Computed values

At the r2SCAN+rVV10 level, the (11-20) surface plane of ScMoC2 (space group P63/mmc) (d_slab = 7.8 Å) shows a surface energy of 3.04 J/m2. According to MS-B86bl, the (110) surface plane of Ni3CuAl2 (space group P4/mmm) (d_slab = 8.2 Å) (remark: doubtful: it includes the strain energy of another functional's geometry) has a surface energy of 1.75 J/m2. At the PBEsol+D3(BJ) level, the (001) surface plane of ordered Mg0.5Zn0.5S (space group Pnma) (d_slab = 20.6 Å) (remark: doubtful: it includes the strain energy of another functional's geometry) shows a surface energy of 0.87 J/m2. At the vdW-DF level, the (311) surface of L12 MnNi3 (space group Pm-3m) (6.3 Å film) (remark: doubtful: it includes the strain energy of another functional's geometry) shows a surface energy of 2.45 J/m2. At the WC level, the (110) surface plane of Zr2AuAg (space group P4/mmm) (d_slab = 6.5 Å) (remark: doubtful: it includes the strain energy of another functional's geometry) shows a surface energy of 1.61 J/m2. At the MACE-MPA-0 (machine-learned potential) level, the (111) surface plane of Cr2Pt6B (space group Fm-3m) (d_slab = 18.4 Å) shows a surface energy of 1.42 J/m2. At the optB88-vdW level, the (11-20) surface plane of TaMo3C2N2 (space group P-6m2) (d_slab = 7.2 Å) (remark: doubtful: it includes the strain energy of another functional's geometry) shows a surface energy of 3.19 J/m2. According to DFT (PBEsol), the (010) surface plane of RbO2F2 (space group C2/m) (d_slab = 8.8 Å) has a surface energy of -0.02 J/m2. According to HSE06 hybrid DFT, the (11-20) surface plane of In5Te2Se2S (space group R3m) (d_slab = 8.3 Å) (remark: doubtful: it includes the strain energy of another functional's geometry) has a surface energy of 0.08 J/m2. At the PET-OMat-S (machine-learned potential) level, the (001) surface plane of FeCo2 (space group C2/m) (d_slab = 15.8 Å) shows a surface energy of 2.68 J/m2. According to HSE06 hybrid DFT, the (100) surface of Rb2NaHgF6 (space group I4/m) (6.1 Å film) (remark: doubtful: it includes the strain energy of another functional's geometry) has a surface energy of 0.28 J/m2. At the MACE-MPA-0 (machine-learned potential) level, the (100) surface plane of lead dioxide (PbO2) (space group C2/m) (d_slab = 7.8 Å) shows a surface energy of 0.57 J/m2. According to DFT (PBEsol), the (110) surface of Hf4MoPd3 (space group P4/mmm) (6.9 Å film) has a surface energy of 1.95 J/m2. According to HSE06 hybrid DFT, the (010) surface plane of Sc2HfPd3Ge3 (space group Amm2) (d_slab = 11.6 Å) (remark: doubtful: it includes the strain energy of another functional's geometry) has a surface energy of 1.77 J/m2. According to DFT (PBEsol), the (010) surface of HfZr3S6 (space group C2/m) (21.3 Å film) has a surface energy of 0.75 J/m2. According to r2SCAN meta-GGA, the (0001) surface plane of VCo2Ni (space group R-3m) (d_slab = 12.0 Å) (remark: doubtful) has a surface energy of 2.68 J/m2. At the HSE06 hybrid DFT level, the (10-11) surface plane of Mg3Pd4Al2 (space group P-3m1) (d_slab = 10.3 Å) (remark: doubtful: it includes the strain energy of another functional's geometry) shows a surface energy of 1.49 J/m2. According to optB86b-vdW, the (10-10) surface plane of MnAl6Si2 (space group P-62m) (d_slab = 5.9 Å) (remark: doubtful: it includes the strain energy of another functional's geometry) has a surface energy of 1.14 J/m2. At the rev-vdW-DF2 level, the (010) surface plane of HfIrAl2 (space group Cmcm) (d_slab = 4.8 Å) (remark: doubtful: it includes the strain energy of another functional's geometry) shows a surface energy of 2.13 J/m2. According to HSE06 hybrid DFT, the (11-20) surface of RuTlTeO6 (space group P312) (10.5 Å film) (remark: doubtful: it includes the strain energy of another functional's geometry) has a surface energy of 0.71 J/m2. At the r2SCAN meta-GGA level, the (11-20) surface of InAlAsSb (space group P3m1) (6.5 Å film) shows a surface energy of 0.51 J/m2. According to optPBE-vdW, the (11-20) surface plane of KLuO2 (space group P63/mmc) (d_slab = 5.0 Å) (remark: doubtful: it includes the strain energy of another functional's geometry) has a surface energy of 1.34 J/m2. According to HSE06 hybrid DFT, the (100) surface plane of CeFe2P2 (space group I4/mmm) (d_slab = 7.6 Å) (remark: doubtful: it includes the strain energy of another functional's geometry) has a surface energy of 2.22 J/m2. According to r2SCAN+SOC, the (010) surface plane of Ca3YHf2As6 (space group C2/m) (d_slab = 17.8 Å) (remark: doubtful: it includes the strain energy of another functional's geometry) has a surface energy of 1.17 J/m2.